## Y2Hf2Rh3 (R-3m, no. 166)
GGA-PBEsol results
density of states within about 0.2 eV of the Fermi energy: 0.640 states/eV per atom

## Ni3Fe (I4/mmm, no. 139), lattice fixed to that of Ni3Al
GGA-PBEsol results
remark: doubtful: the average over energy may be far from the value at the Fermi level itself, and can even change the other way
density of states within about 0.2 eV of the Fermi energy: 1.021 states/eV per atom

## InBi (P4/nmm, no. 129), +4.5% biaxial strain in (100), no Poisson relaxation
r²SCAN results
density of states within about 0.2 eV of the Fermi energy: 0.312 states/eV per atom
E_strain: 22.42 meV per atom
mean in-plane stress (negative in compression): 2.287 GPa

## Sr2Zn3Ga4Pb (P-4m2, no. 115), uniaxial [110] strain of +0.8%
mBEEF results
density of states within about 0.2 eV of the Fermi energy: 0.327 states/eV per atom

## InSbSe4 (C2/m, no. 12), lattice fixed to that of RhSbSe4
rVV10 results
density of states within about 0.2 eV of the Fermi energy: 0.631 states/eV per atom

## Sc5C (R-3m, no. 166)
r²SCAN results
density of states within about 0.2 eV of the Fermi energy: 1.376 states/eV per atom

## ZrAl2 (P6222), on the lattice of ZrSi2
rev-vdW-DF2 results
density of states within about 0.2 eV of the Fermi energy: 1.229 states/eV per atom

## Mn6FeGaN2 (Fm-3m, no. 225)
GGA-PBEsol results
density of states within about 0.2 eV of the Fermi energy: 0.865 states/eV per atom
electron spin polarization in an energy window around EF: -12.76 %
largest local magnetic moment (spin contribution): 2.571 μB

## VTaSiC3 (P3m1, no. 156), uniaxial [1-100] strain of -1%
optB88-vdW results
density of states within about 0.2 eV of the Fermi energy: 0.475 states/eV per atom

## NbWCr2 (Fm-3m)
optB86b-vdW results
density of states within about 0.2 eV of the Fermi energy: 0.636 states/eV per atom
average band velocity magnitude at EF: 5.055 10⁵ m/s

## Al3Mo2Cu (P4/mmm, no. 123)
HSE results
density of states within about 0.2 eV of the Fermi energy: 0.362 states/eV per atom
G_VRH: 60.16 GPa
E_Hill: 158.0 GPa
elastic modulus C11: 206.8 GPa
elastic modulus C12: 122.8 GPa
elastic modulus C13: 85.05 GPa

## Ru2B3 (P63/mmc, no. 194)
WC results
density of states within about 0.2 eV of the Fermi energy: 0.188 states/eV per atom

## NiFeCo6 (Cmmm, no. 65)
DFT-LDA results
density of states within about 0.2 eV of the Fermi energy: 1.221 states/eV per atom
electron spin polarization in an energy window around EF: -58.13 %
largest local magnetic moment (spin contribution): 2.421 μB

## Au8Li (I4/mmm, no. 139)
DFT-LDA results
density of states within about 0.2 eV of the Fermi energy: 0.268 states/eV per atom

## NbV2Sb (Cmcm, no. 63)
GGA-PBEsol results
density of states within about 0.2 eV of the Fermi energy: 0.823 states/eV per atom

## URh5Al2 (I4/mmm, no. 139)
r²SCAN results
density of states within about 0.2 eV of the Fermi energy: 0.731 states/eV per atom

## CoNiAs (F-43m)
r²SCAN results
density of states within about 0.2 eV of the Fermi energy: 0.745 states/eV per atom
average band velocity magnitude at EF: 3.145 10⁵ m/s
total energy with respect to the P-62m structure: -28.26 meV per atom

## Rh4Ga3Ge (R3, no. 146)
GGA-PBEsol results
density of states within about 0.2 eV of the Fermi energy: 0.555 states/eV per atom

## Pt, uniaxial [001] strain of -1.2%
GGA-PBEsol results
density of states within about 0.2 eV of the Fermi energy: 1.817 states/eV per atom
average band velocity magnitude at EF: 4.222 10⁵ m/s
E_strain: 0.682 meV per atom
stress along the uniaxial loading direction (positive for tension): -1.476 GPa

## Ir3Zn4 (R-3m, no. 166)
r²SCAN results
density of states within about 0.2 eV of the Fermi energy: 0.591 states/eV per atom
G_VRH: 47.90 GPa
E_Hill: 132.0 GPa
elastic modulus C11: 275.0 GPa
elastic modulus C12: 158.6 GPa
elastic modulus C13: 123.2 GPa

## Mg2Sn4CN (P-3m1, no. 164)
GGA-PBEsol results
density of states within about 0.2 eV of the Fermi energy: 0.414 states/eV per atom

## TiAg (Pm-3m, no. 221), lattice fixed to that of TiCo
DFT-LDA results
density of states within about 0.2 eV of the Fermi energy: 1.501 states/eV per atom
average band velocity magnitude at EF: 2.912 10⁵ m/s

## TiTe3 (P21/m, no. 11), uniaxial [100] strain of +1.5%
r2SCAN+D3(BJ) results
density of states within about 0.2 eV of the Fermi energy: 0.324 states/eV per atom
E_strain: 1.668 meV per atom
stress along the uniaxial loading direction (positive for tension): 1.238 GPa

## LuMn2Sn2 (I4/mmm, no. 139)
GGA-PBEsol results
remark: not the ground state
density of states within about 0.2 eV of the Fermi energy: 0.651 states/eV per atom
electron spin polarization in an energy window around EF: -21.40 %
largest local magnetic moment (spin contribution): 2.446 μB